Computed values

r2SCAN gives Ta2Rh3 (Fdd2) a mean interband ε″ (800–2500 nm) of 53. r2SCAN gives Ta6RhIr5 (Immm) a CIELAB lightness of 76, an a* of -3, a CIE b* of -6 and a metric chroma C*_ab of 7. r2SCAN gives ordered Hf0.5Zr0.5Fe2 (F-43m) an ε″ (interband, 0.5 eV) of 22, an ε″ (interband, 0.75 eV) of 28, an ε″ (interband, 1 eV) of 42, an ε″ (interband, 1.25 eV) of 33, an ε″ (interband, 1.5 eV) of 35 and an ε″ (interband, 2 eV) of 30. r2SCAN shifted to the HSE06 gap gives SnGeSiO6 (P312) an absorption threshold for vertical transitions at α = 1 μm⁻¹ of 4.36 eV, a calculated excess of the optical onset over the energy gap of 0.15 eV, an absorption threshold for vertical transitions at α = 10 μm⁻¹ of 6.51 eV, an absorption coefficient at 589 nm from direct transitions of 0.00 per μm and an ideal solar cell efficiency for a 0.5 μm thick absorber with direct absorption only of 0.0 %. r2SCAN predicts that Ta4GeP (P4/mcc) has a CIELAB lightness of 77, an a* of 1, a CIE b* of 0.00 and a metric chroma C*_ab of 1. HSE06 predicts that Ag2MgCl6 (P21/c) has a largest sphere-integrated Ag moment magnitude of 0.38 μB and a largest sphere-integrated Cl moment magnitude of 0.13 μB. r2SCAN predicts that La5Ru2Ag (I4/mcm) has a hyperbolic window width of 0.00 eV and a mean interband ε″ (800–2500 nm) of 49. r2SCAN+rVV10 predicts that Sn2GeS4 (P21/c) has a Bader volume averaged over Sn sites of 24.5 Å³, a Bader volume averaged over Ge sites of 12.7 Å³ and a Bader volume averaged over S sites of 28.3 Å³. HSE06 gives CsScP2Se3S4 (C2) a calculated band gap E_g of 2.7 eV. r2SCAN gives LaRhZnIn3 (Pmma) a CIELAB lightness of 81, an a* of -2, a CIE b* of 8 and a metric chroma C*_ab of 8. r2SCAN predicts that AgAu2Bi (P4/mmm) has an avg. Bader charge (Ag) of 0.22 e, an avg. Bader charge (Au) of -0.40 e and an avg. Bader charge (Bi) of 0.58 e. r2SCAN gives Sc4MgPt5 (P4/mmm) a Mg–Pt nearest-neighbor distance of 2.79 Å and a Sc–Pt nearest-neighbor distance of 2.79 Å. r2SCAN predicts that LaRuIn2 (Cmcm) has an unscreened Drude plasma frequency ħω_p of 3.75 eV, a lowest unscreened intraband plasma energy over electric-field directions of 2.09 eV, a position of the lowest plasmon resonance of 12.39 eV, a fraction of incident sunlight absorbed by an opaque specimen of 49 %, a visible light transmittance of a 10 nm film of 24 % and a hyperbolic window width of 0.36 eV. r2SCAN+rVV10 gives Tl2NbO3F (I4mm) a volume of 17 A^3/atom. r2SCAN gives Mg5P8 (C2/m) a P 3p electron count per atom (filled states) of 4.1 and an occupied P 3p band center relative to the valence band maximum of -3.27 eV. r2SCAN+rVV10 shifted to the HSE06 gap gives NaCaBiCl6 (P-31c) an absorption threshold for vertical transitions at α = 1 μm⁻¹ of 5.14 eV, a calculated excess of the optical onset over the energy gap of 0.04 eV, an absorption threshold for vertical transitions at α = 10 μm⁻¹ of 5.19 eV, an absorption coefficient at 589 nm from direct transitions of 0.00 per μm and an ideal solar cell efficiency for a 0.5 μm thick absorber with direct absorption only of 0.0 %. r2SCAN gives BaAuAl2Ge (I4mm) a density of states at the Fermi energy including spin-orbit interaction of 0.27 per eV per atom. r2SCAN gives Pd6CuSn2 (P42/mnm) an ε_1 at 633 nm of -8.0 and an imaginary relative permittivity (2nk) at 633 nm of 13. r2SCAN predicts that Ca2Ni4ZnGe3 (P-4m2) has a principal EFG component V_zz at the Ca site of 0.57 ×10²¹ V/m², a η of the EFG at Ca of 0.20, an abs(C_Q) for Ca of 0.558 MHz, a position of the highest-frequency peak in the calcium NQR spectrum of 0.119 MHz, a principal EFG component V_zz at the Zn site of 2.24 ×10²¹ V/m² and a η of the EFG at Zn of 0.00. r2SCAN gives SnAs3 (R-3m) an ε″ (interband, 3 eV) of 19 and an ε″ (interband, 5 eV) of 9.3. r2SCAN gives Mg2ScTaO6 (R3) a principal EFG component V_zz at the Sc site of 1.88 ×10²¹ V/m², a η of the EFG at Sc of 0.00, an abs(C_Q) for Sc of 9.99 MHz, a position of the highest-frequency peak in the scandium NQR spectrum of 2.14 MHz, a principal EFG component V_zz at the Ta site of 8.44 ×10²¹ V/m² and a η of the EFG at Ta of 0.00. r2SCAN+rVV10 predicts that RbGdMnSe3 (Cmcm) has a DOS effective mass m_d* of the conduction band of 4.0 mₑ, an electron effective density of states (Nc) at room temperature of 2e+20 cm^-3, an energy separation to the next conduction band of the same spin of 0.02 eV, an effective mass of holes of 2.9 mₑ, a hole density-of-states effective mass of 4.9 mₑ and a valence-band effective DOS at room temperature of 2.7e+20 cm^-3. r2SCAN gives NaRa4Sb3O12 (Im-3m) an avg. Bader charge (Na) of 0.89 e, an avg. Bader charge (Ra) of 1.64 e, an avg. Bader charge (Sb) of 2.94 e and an avg. Bader charge (O) of -1.35 e. r2SCAN gives Sr2CaAu4Ga3 (P-4m2) an Au 5d electron count per atom (filled states) of 9.7, a band center ε_5d − E_F of occupied Au states of -4.98 eV, a Ga 4s electron count per atom (filled states) of 1.5, a band center ε_4s − E_F of occupied Ga states of -6.27 eV, a Ga 4p electron count per atom (filled states) of 2.7 and a band center ε_4p − E_F of occupied Ga states of -2.66 eV. r2SCAN gives HfTi2Ta (P4/mmm) an optical absorption per unit volume of a small spherical particle in water between 400 and 700 nm of 16 μm²/μm³ and an optical absorption per unit volume of a small spherical particle in water between 700 and 1350 nm of 4.8 μm²/μm³. r2SCAN predicts that MnRhAu2 (P4/mmm) has a Mn 3d contribution to N(E_F) in states per eV per Mn atom of 0.17, a Rh 4d contribution to N(E_F) in states per eV per Rh atom of 1.20 and an Au 5d contribution to N(E_F) in states per eV per Au atom of 0.16. r2SCAN predicts that RhSbS (Pmn21) has a volume of 19 A^3/atom. r2SCAN+rVV10 predicts that RbICl4 (I4/mcm) has an I–Cl nearest-neighbor distance of 2.52 Å and a Rb–Cl nearest-neighbor distance of 3.29 Å. r2SCAN gives the 151Eu Mössbauer spectrum of Eu3Ni13B2 (P6/mmm) an average isomer shift relative to EuF3 of -2.6 mm/s. r2SCAN+U+rVV10 gives CuSb2Xe4F20 (I-4) a valence band edge splitting ΔE_v between spin channels of 0.02 eV and an E_CBM(opposite spin) − E_CBM of 0.38 eV. r2SCAN gives Th3Ga2 (P4/mbm) an avg. Bader charge (Th) of 0.92 e and an avg. Bader charge (Ga) of -1.38 e. r2SCAN gives YRhAu2 (P4/mmm) an Y 4d electron count per atom (filled states) of 2.1, a band center ε_4d − E_F of occupied Y states of -3.61 eV, a Rh 4d electron count per atom (filled states) of 8.5, a band center ε_4d − E_F of occupied Rh states of -2.16 eV, an Au 5d electron count per atom (filled states) of 9.6 and a band center ε_5d − E_F of occupied Au states of -5.22 eV.